Computed values

an O vacancy near the interface of orthorhombic HfO2(100) on amorphous SiO2, 0.3 Å into the orthorhombic HfO2 from interface 1, at a site bonded to 2 Hf + 1 Si; HSE06 (remark: one site in one model; a metastable level; includes a wider rearrangement of the stack; this method missed its lab check); E(+2/+1) − E_v, orthorhombic HfO2 4.68 eV; depth of the (+2/+1) trap level below the conduction band edge of orthorhombic HfO2 1.35 eV; (+2/+1) charge transition level above the VBM of amorphous SiO2 5.24 eV; (+2/+1) charge transition level below the CBM of amorphous SiO2 2.23 eV; E(+1/0) − E_v, orthorhombic HfO2 2.86 eV; depth of the (+1/0) trap level below the conduction band edge of orthorhombic HfO2 3.17 eV
V_O near the interface of orthorhombic HfO2 with its (100) face on amorphous Al2O3, d = 0.1 Å from interface 2 into the orthorhombic HfO2 layer, nearest neighbours 1 Al, 2 Hf; HSE06 (remark: one site in one model; includes a wider rearrangement of the stack; this method missed its lab check); E(0/-2) − E_v, orthorhombic HfO2 5.44 eV; depth of the (0/-2) trap level below the conduction band edge of orthorhombic HfO2 0.59 eV; (0/-2) charge transition level above the VBM of amorphous Al2O3 4.95 eV; (0/-2) charge transition level below the CBM of amorphous Al2O3 0.49 eV